Calculated properties

| Crystal | Case | Functional | Remark | Result |
|---|---|---|---|---|
| a-Si3N4 with mixed NH2/NH termination (restructured, 1.7 NH2 groups/nm² exchanged for F) | reaction NH2(surface) + 1/2 F2(g) → F(surface) + 1/2 N2(g) + H2(g), simulation cell with a 1.16 nm² cross-section parallel to the surface | RPBE//r²SCAN+rVV10 | not checked against measurements; its edge-sharing tetrahedra may be unusually reactive; one patch of a glass that a learned potential made | mean reaction energy (from zero up to this coverage) -3.02 eV |
| initially bare CoSi2(111), ending in a Si-Co-Si trilayer, after adsorbing 0.9 F per nm² | reaction 1/2 F2(g) → F(surface), simulation cell with a 1.10 nm² cross-section parallel to the surface | RPBE//r²SCAN+rVV10 | not checked against measurements | mean reaction energy (from zero up to this coverage) -3.45 eV |
| Cu(111) surface carrying 18.2 adsorbed hydrogen atoms per nm², with no termination before adsorption | reaction H(g) → H(surface), simulation cell with a 0.66 nm² cross-section parallel to the surface | r²SCAN+rVV10 | this method missed its lab check | mean reaction energy (from zero up to this coverage) -2.58 eV |
| Al(100) surface carrying 6.3 adsorbed fluorine atoms per nm², with no termination before adsorption | reaction 1/2 F2(g) → F(surface), simulation cell with a 1.27 nm² cross-section parallel to the surface | rev-vdW-DF2//r²SCAN+rVV10 | r2SCAN+rVV10 missed its lab check; a rebuilt layer, which a real surface needn't reach | mean reaction energy (from zero up to this coverage) -4.52 eV; mean reaction energy (from 3.1 per nm² up to this coverage) -4.60 eV |
| hydroxyl-terminated anatase-phase TiO2(001) carrying 4.7 singly coordinated OH groups per nm², after 1.6 OH groups per nm² were each replaced by one Br | reaction OH(surface) + 1/2 Br2(g) → Br(surface) + 1/2 O2(g) + 1/2 H2(g), simulation cell with a 1.28 nm² cross-section parallel to the surface | RPBE//r²SCAN+rVV10 | not checked against measurements; a rebuilt layer, which a real surface needn't reach | mean reaction energy (from zero up to this coverage) 1.87 eV |
| Pt(111) surface carrying 15.0 adsorbed chlorine atoms per nm², with no termination before adsorption | reaction Cl(g) → Cl(surface), simulation cell with a 0.80 nm² cross-section parallel to the surface | r²SCAN+rVV10 | this method missed its lab check; a rebuilt layer, which a real surface needn't reach; r2SCAN+rVV10's magnetism here may be an artefact | mean reaction energy (from zero up to this coverage) -2.48 eV |
| rearranged form of α-cristobalite SiO2(101) with NH2, after replacing 0.6 NH2 per nm² by Cl | reaction NH2(surface) + 1/2 Cl2(g) → Cl(surface) + 1/2 N2(g) + H2(g), simulation cell with a 1.63 nm² cross-section parallel to the surface | RPBE//r²SCAN+rVV10 | not checked against measurements; the surface is metastable, as it has a lower form | mean reaction energy (from zero up to this coverage) -0.41 eV |
| initially bare NiAl(110), after adsorbing 1.1 Br per nm² | reaction Br(g) → Br(surface), 0.92 nm² cell | rev-vdW-DF2//r²SCAN+rVV10 | r2SCAN+rVV10 missed its lab check | mean reaction energy (from zero up to this coverage) -2.92 eV |
| initially bare monoclinic HfO2(-111), after replacing 6.9 O per nm² by 2 Cl each | reaction O(surface) + 2 HCl(g) → 2 Cl(surface) + H2O(g), 1.31 nm² cell | HSE06//r²SCAN+rVV10 | not checked against measurements; a rebuilt layer, which a real surface needn't reach | mean reaction energy (from zero up to this coverage) -0.60 eV; mean reaction energy (from 5.3 per nm² up to this coverage) 0.33 eV |
| H-passivated Si(111) (one H per top Si atom) in which 0.9 H/nm² have been swapped for Br | reaction H(surface) + 1/2 Br2(g) → Br(surface) + 1/2 H2(g), simulation cell with a 1.15 nm² cross-section parallel to the surface | RPBE//r²SCAN+rVV10 | r2SCAN+rVV10 missed its lab check on metals | mean reaction energy (from zero up to this coverage) -1.17 eV |
| Ni(110) surface carrying 8.8 adsorbed hydrogen atoms per nm², with no termination before adsorption | reaction H(g) → H(surface), simulation cell with a 0.68 nm² cross-section parallel to the surface | r²SCAN+rVV10 | this method missed its lab check; its electronic state is in doubt | mean reaction energy (from zero up to this coverage) -2.84 eV |
| initially bare monoclinic ZrO2(-111), after replacing 0.8 O per nm² by 2 Cl each | reaction O(surface) + Cl2(g) → 2 Cl(surface) + 1/2 O2(g), 1.33 nm² cell | rev-vdW-DF2//r²SCAN+rVV10 | not checked against measurements | mean reaction energy (from zero up to this coverage) -1.42 eV |